Computed values

Sr2NiIrO6 [P21/c] by r2SCAN+U => average Bader charge of Sr 1.64 e, average Bader charge of Ni 1.41 e, average Bader charge of Ir 2.24 e, average Bader charge of O -1.15 e
C14H14Cl2CuN2O [P21, no. 4] by r2SCAN+rVV10 => average Bader charge of N -1.31 e, average Bader charge of H 0.15 e, average Bader charge of Cu 1.10 e, average Bader charge of C 0.14 e, average Bader charge of O -1.22 e, average Bader charge of Cl -0.66 e
AgAuCd2 [Fm-3m, no. 225] by r2SCAN => average Bader charge of Ag -0.10 e, average Bader charge of Au -0.73 e, average Bader charge of Cd 0.42 e
TaCo2Cu [P4/mmm, no. 123] by r2SCAN => average Bader charge of Ta 1.22 e, average Bader charge of Co -0.47 e, average Bader charge of Cu -0.29 e
C7H7NO6Zn [C2/c, no. 15] by r2SCAN+rVV10 => average Bader charge of N -1.32 e, average Bader charge of H 0.43 e, average Bader charge of Zn 1.40 e, average Bader charge of C 0.64 e, average Bader charge of O -1.26 e
C11H12O4 [P-1, no. 2] by r2SCAN+rVV10 => average Bader charge of C 0.36 e, average Bader charge of H 0.06 e, average Bader charge of O -1.16 e
MoO2F [Cm] by r2SCAN+U => average Bader charge of Mo 2.75 e, average Bader charge of O -1.01 e, average Bader charge of F -0.74 e
C7H6O2S5 [P21] by r2SCAN+rVV10 => average Bader charge of C 0.08 e, average Bader charge of H 0.08 e, average Bader charge of O -1.10 e, average Bader charge of S 0.24 e
Co2SbTe3 [Pm] by r2SCAN => average Bader charge of Co 0.09 e, average Bader charge of Sb 0.22 e, average Bader charge of Te -0.13 e
Cu6IrO8Cl [Fm-3m] by r2SCAN+U => average Bader charge of Cu 1.18 e, average Bader charge of Ir 1.93 e, average Bader charge of O -1.03 e, average Bader charge of Cl -0.77 e
K4MnNp3Te8 [R-3m] by r2SCAN+rVV10 => average Bader charge of K 0.79 e, average Bader charge of Mn 1.07 e, average Bader charge of Np 1.68 e, average Bader charge of Te -1.16 e
YRuIn4 [Pmma] by r2SCAN => average Bader charge of Y 1.61 e, average Bader charge of Ru -1.04 e, average Bader charge of In -0.14 e
BaHf15O31 [P1, no. 1] by r2SCAN => average Bader charge of Ba 1.53 e, average Bader charge of Hf 2.72 e, average Bader charge of O -1.36 e
MgAg2Au9 [P4/mmm] by r2SCAN => average Bader charge of Mg 1.65 e, average Bader charge of Ag 0.29 e, average Bader charge of Au -0.25 e
TlOsOCl4 [C2/m, no. 12] by r2SCAN+rVV10 => average Bader charge of Tl 0.79 e, average Bader charge of Os 1.95 e, average Bader charge of O -0.91 e, average Bader charge of Cl -0.46 e
Hf2Ni3Rh3 [Pmmm, no. 47] by r2SCAN => average Bader charge of Hf 1.70 e, average Bader charge of Ni -0.33 e, average Bader charge of Rh -0.81 e
LaInSe2 [Amm2, no. 38] by r2SCAN+rVV10 => average Bader charge of La 1.72 e, average Bader charge of In 0.54 e, average Bader charge of Se -1.13 e
La4AlSbN [Cmcm, no. 63] by r2SCAN+rVV10 => average Bader charge of La 1.34 e, average Bader charge of Al -1.72 e, average Bader charge of Sb -1.82 e, average Bader charge of N -1.80 e
zirconium carbosulfide MAX phase [P63/mmc, no. 194] by r2SCAN => average Bader charge of Zr 1.81 e, average Bader charge of C -2.21 e, average Bader charge of S -1.41 e
Fr2DyAgCl6 [Fm-3m, no. 225] by r2SCAN+rVV10 => average Bader charge of Fr 0.89 e, average Bader charge of Ag 0.65 e, average Bader charge of Dy 2.10 e, average Bader charge of Cl -0.76 e
CuMgO2 [I41/amd] by r2SCAN+U => average Bader charge of Cu 1.14 e, average Bader charge of Mg 1.75 e, average Bader charge of O -1.45 e
YGa4Al [Pmma, no. 51] by r2SCAN => average Bader charge of Y 1.48 e, average Bader charge of Ga -0.51 e, average Bader charge of Al 0.55 e
CoInSn2Te [P4/mmm, no. 123] by r2SCAN+rVV10 => average Bader charge of Co -0.57 e, average Bader charge of In 0.49 e, average Bader charge of Sn 0.48 e, average Bader charge of Te -0.89 e
pure-silica chabazite (silicon dioxide) [R-3m, no. 166] by r2SCAN => average Bader charge of Si 3.37 e, average Bader charge of O -1.68 e
MgCo6As2P2 [Amm2, no. 38] by r2SCAN => average Bader charge of Mg 1.67 e, average Bader charge of Co 0.13 e, average Bader charge of As -0.60 e, average Bader charge of P -0.62 e
AgCuTiSe3 [P21/m, no. 11] by r2SCAN => average Bader charge of Ag 0.40 e, average Bader charge of Cu 0.35 e, average Bader charge of Ti 1.70 e, average Bader charge of Se -0.82 e
Pr3Si2S8I [C2/c, no. 15] by r2SCAN => average Bader charge of Pr 2.02 e, average Bader charge of Si 2.73 e, average Bader charge of S -1.36 e, average Bader charge of I -0.62 e
BaMg3Ag [P21/m, no. 11] by r2SCAN => average Bader charge of Ba 1.04 e, average Bader charge of Mg 0.40 e, average Bader charge of Ag -2.24 e
Sr6Sn2NS [Fm-3m] by r2SCAN+rVV10 => average Bader charge of Sr 1.35 e, average Bader charge of Sn -2.24 e, average Bader charge of N -2.03 e, average Bader charge of S -1.59 e
V2CSe [P63/mmc, no. 194] by r2SCAN => average Bader charge of V 1.38 e, average Bader charge of C -1.78 e, average Bader charge of Se -0.98 e
Hf2ZnB2 [Cmmm, no. 65] by r2SCAN => average Bader charge of Hf 1.54 e, average Bader charge of Zn -0.78 e, average Bader charge of B -1.15 e
La8SnSb5 [I-4, no. 82] by r2SCAN+rVV10 => average Bader charge of La 1.32 e, average Bader charge of Sn -1.82 e, average Bader charge of Sb -1.75 e